{"compound": "Mo", "space_group": "Im-3m", "system": "Al-C pair (Al on Mo's site and interstitial C), 108-site supercell, 2.22 Å apart, sharing 4 host neighbours, C beside 5 Mo", "method": "RPBE on rescaled r2SCAN geometries", "remark": "not checked against measurements; the interaction reaches far, so further shells and periodic images may matter", "binding energy (positive if they attract) [eV]": -0.293}
{"compound": "single Rh atom on unsupported 1H-phase WS2 monolayer with one substitutional O at an upper-face S site", "method": "r2SCAN+rVV10", "remark": "this method missed its lab check", "binding energy (at its deepest site, against the free atom, positive if bound) [eV]": 2.68, "energy relative to the free atom (at the transition state for passing through) [eV]": 2.14, "energy relative to bulk Rh (at its deepest site) [eV]": 3.11, "energy relative to bulk Rh (at the transition state for passing through) [eV]": 7.92, "energy relative to an adatom on the pristine sheet (at its deepest site) [eV]": 0.00, "energy relative to an adatom on the pristine sheet (at the transition state for passing through) [eV]": 4.81}
{"compound": "single Co atom on suspended single-layer 1T-SnS2 with one V_S in the top face", "method": "r2SCAN+rVV10", "remark": "this method missed its lab check", "binding energy (at its deepest site, against the free atom, positive if bound) [eV]": 4.88, "energy relative to the free atom (at the transition state for passing through) [eV]": -2.59, "energy relative to bulk Co (at its deepest site) [eV]": 0.02, "energy relative to bulk Co (at the transition state for passing through) [eV]": 2.30, "energy relative to an adatom on the pristine sheet (at its deepest site) [eV]": -0.90, "energy relative to an adatom on the pristine sheet (at the transition state for passing through) [eV]": 1.38}
{"compound": "one Co atom on a perfect, vacancy-free 1H-NbS2 ML sheet (freestanding)", "method": "r2SCAN+rVV10 on rev-vdW-DF2 geometries", "remark": "this method missed its lab check; noisy, as this method makes the sheet falsely magnetic", "binding energy (at its deepest site, against the free atom, positive if bound) [eV]": 3.96, "energy relative to the free atom (at the transition state for passing through) [eV]": -1.51}
{"compound": "one Ti atom on a perfect, vacancy-free 1H-MoTe2 ML sheet (freestanding)", "method": "HSE06+rVV10 on r2SCAN+rVV10 geometries", "remark": "the same calculation in r2SCAN+rVV10 missed its lab check", "binding energy (at its deepest site, against the free atom, positive if bound) [eV]": 4.58, "energy relative to the free atom (at the transition state for passing through) [eV]": -0.97}
{"compound": "Cu", "space_group": "Fm-3m, No. 225", "system": "pair of substitutional silver (replacing copper) and interstitial nitrogen atoms, cell with 108 lattice sites, defect–defect distance 4.03 Å, 1 bridging host atom, N 6-fold coordinated to Cu", "method": "RPBE on rescaled r2SCAN geometries", "remark": "not checked against measurements", "binding energy (positive if they attract) [eV]": 0.012}
{"compound": "one Ag atom on a perfect, vacancy-free 1H-MoSe2 ML sheet (freestanding)", "method": "HSE06+rVV10 on r2SCAN+rVV10 geometries", "remark": "the same calculation in r2SCAN+rVV10 missed its lab check", "binding energy (at its deepest site, against the free atom, positive if bound) [eV]": 0.73, "energy relative to the free atom (at the transition state for passing through) [eV]": 3.04}
{"compound": "lone Ti atom on free-standing graphene with a divacancy edge-decorated by one H per rim atom (4 rim atoms)", "method": "r2SCAN+rVV10", "remark": "this method missed its lab check", "binding energy (at its deepest site, against the free atom, positive if bound) [eV]": 2.44, "energy relative to the free atom (at the transition state for passing through) [eV]": -1.99, "energy relative to bulk Ti (at its deepest site) [eV]": 2.43, "energy relative to bulk Ti (at the transition state for passing through) [eV]": 2.89, "energy relative to an adatom on the pristine sheet (at its deepest site) [eV]": -0.94, "energy relative to an adatom on the pristine sheet (at the transition state for passing through) [eV]": -0.49}